Simulation summary

r²SCAN run on TcC (space group P-6m2) finished: ρ_calc = 9.34 g/cm^3, atomisation energy per atom = 6.88 eV/atom, DOS at the Fermi level = 0.349 per eV per atom
optB86b-vdW run on YGeTe (space group P4/nmm) finished: ρ_calc = 6.42 g/cm^3, energy relative to competing phases = 61 meV per atom, DOS at the Fermi level = 0.54 per eV per atom
r²SCAN run on Ba2Ca2Ni13 (space group R-3m) finished: ρ_calc = 5.58 g/cm^3, energy relative to competing phases = 33 meV per atom, atomisation energy per atom = 4.07 eV/atom, DOS at the Fermi level = 0.84 per eV per atom
r2SCAN+rVV10 run on β-tellurium dioxide (space group Pbca) finished: ρ_calc = 5.71 g/cm^3, atomisation energy per atom = 3.81 eV/atom [lab value: density = 5.9 g/cm³ (tellurite, specific gravity of mineral); TeO2 (P41212): cohesive energy = 241.8 kcal/mol]
r²SCAN run on BP (boron phosphide) (space group P6_3mc) finished: ρ_calc = 2.97 g/cm^3, energy relative to competing phases = -293 meV per atom, atomisation energy per atom = 5.27 eV/atom [lab value: BP (F-43m): cohesive energy = 984 kJ/mol (heats of formation); BP (sphalerite, F-43m): density = 2.97 g/cm³ (theoretical (X-ray) density)]
r2SCAN+rVV10 run on Hg2CdZnTe4 (space group I-4) finished: ρ_calc = 6.88 g/cm^3, energy relative to competing phases = 7 meV per atom, atomisation energy per atom = 2.15 eV/atom
r²SCAN run on Nb14CoB30 (space group P6/mmm) finished: ρ_calc = 6.78 g/cm^3, energy relative to competing phases = 30 meV per atom, atomisation energy per atom = 6.93 eV/atom, DOS at the Fermi level = 0.28 per eV per atom
r²SCAN run on TlMg5Cd2AlSe8 (space group P21/m) finished: ρ_calc = 4.35 g/cm^3, atomisation energy per atom = 3.27 eV/atom
r²SCAN run on IrPd2Pb6 (space group I4/mcm) finished: ρ_calc = 13.11 g/cm^3, atomisation energy per atom = 3.68 eV/atom, DOS at the Fermi level = 0.427 per eV per atom
r2SCAN+rVV10 run on Ge17Se2 (space group P-3m1) finished: ρ_calc = 5.29 g/cm^3, energy relative to competing phases = 26 meV per atom, atomisation energy per atom = 3.94 eV/atom
r²SCAN run on CaBe2Al2N4 (space group P4/m) finished: ρ_calc = 3.22 g/cm^3, energy relative to competing phases = 63 meV per atom, atomisation energy per atom = 5.37 eV/atom
r²SCAN run on La3BiO3 (space group P4_2/mnm) finished: ρ_calc = 7.06 g/cm^3, energy relative to competing phases = 17 meV per atom, atomisation energy per atom = 6.24 eV/atom
r2SCAN+rVV10 run on PbZn31Te32 (space group P-4m2) finished: ρ_calc = 5.73 g/cm^3, energy relative to competing phases = 24 meV per atom, atomisation energy per atom = 2.62 eV/atom
r²SCAN run on Sr2CoTaO6 (space group P-62c) finished: ρ_calc = 6.98 g/cm^3, energy relative to competing phases = -24 meV per atom, atomisation energy per atom = 6.17 eV/atom
r²SCAN run on Ca7Al4Ge6 (space group Cmmm) finished: ρ_calc = 3.33 g/cm^3, energy relative to competing phases = 25 meV per atom, atomisation energy per atom = 3.68 eV/atom, DOS at the Fermi level = 0.32 per eV per atom
r²SCAN run on Pt5Cu3Zn (space group P-3m1) finished: ρ_calc = 16.26 g/cm^3, atomisation energy per atom = 4.87 eV/atom, DOS at the Fermi level = 0.445 per eV per atom
r2SCAN+rVV10 run on Cd3Te2Cl2 (space group C2/c) finished: ρ_calc = 5.23 g/cm^3, energy relative to competing phases = 30 meV per atom, atomisation energy per atom = 2.52 eV/atom
r²SCAN run on DyOBr (space group P4/nmm) finished: ρ_calc = 6.83 g/cm^3, energy relative to competing phases = -102 meV per atom
GGA-PBEsol run on CaYNiGa3 (space group P-4m2) finished: ρ_calc = 5.52 g/cm^3, energy relative to competing phases = 20 meV per atom, DOS at the Fermi level = 0.57 per eV per atom
r2SCAN+D4 run on LiSiO(OH)3 (space group Pc) finished: ρ_calc = 2.20 g/cm^3, energy relative to competing phases = 39 meV per atom
r²SCAN run on ThCoGa (space group P4/nmm) finished: ρ_calc = 9.81 g/cm^3, energy relative to competing phases = 43 meV per atom, atomisation energy per atom = 4.93 eV/atom, DOS at the Fermi level = 0.38 per eV per atom
r2SCAN+rVV10 run on ZnSeO3 (zinc selenite) (space group Pnma) finished: ρ_calc = 5.67 g/cm^3, energy relative to competing phases = 22 meV per atom, atomisation energy per atom = 3.80 eV/atom [lab value: ZnSeO3 (α): density = 3.94 g/cm³]
r2SCAN+rVV10 run on Ta2Ni10PoTeSe2 (space group Amm2) finished: ρ_calc = 9.44 g/cm^3, atomisation energy per atom = 5.04 eV/atom, DOS at the Fermi level = 0.442 per eV per atom
r²SCAN run on Y3Ag2In (space group P-3m1) finished: ρ_calc = 6.67 g/cm^3, energy relative to competing phases = 8 meV per atom, atomisation energy per atom = 3.85 eV/atom, DOS at the Fermi level = 0.72 per eV per atom
r2SCAN+rVV10 run on Sr2SF2 (space group P-3m1) finished: ρ_calc = 3.99 g/cm^3, energy relative to competing phases = 18 meV per atom, atomisation energy per atom = 5.30 eV/atom
r2SCAN+rVV10 run on Li12Ag12Cu10Se3I32 (space group P3) finished: ρ_calc = 4.90 g/cm^3, energy relative to competing phases = 64 meV per atom, atomisation energy per atom = 2.79 eV/atom, DOS at the Fermi level = 0.16 per eV per atom
r²SCAN run on ZrVGe (space group P4/nmm) finished: ρ_calc = 6.99 g/cm^3, energy relative to competing phases = -88 meV per atom, DOS at the Fermi level = 0.43 per eV per atom
GGA-PBEsol run on AlB2 (aluminum diboride) (space group P6/mmm) finished: ρ_calc = 3.18 g/cm^3, energy relative to competing phases = 2 meV per atom, DOS at the Fermi level = 0.12 per eV per atom [lab value: density = 3.19 g/cm³ (hexagonal, X-ray)]
r2SCAN+D4 run on Lu8Hf3Se18 (space group C2) finished: ρ_calc = 7.23 g/cm^3, energy relative to competing phases = 39 meV per atom
r²SCAN run on ordered Mg0.75Zn0.25O (space group I4/mmm) finished: ρ_calc = 4.47 g/cm^3, energy relative to competing phases = 22 meV per atom, atomisation energy per atom = 4.86 eV/atom
r2SCAN+U run on Mo31SiO47N (space group P1) finished: ρ_calc = 6.58 g/cm^3, energy relative to competing phases = 23 meV per atom
r²SCAN run on Nb2N3 (space group Pnma) finished: ρ_calc = 7.55 g/cm^3, energy relative to competing phases = 74 meV per atom, atomisation energy per atom = 6.51 eV/atom, DOS at the Fermi level = 0.37 per eV per atom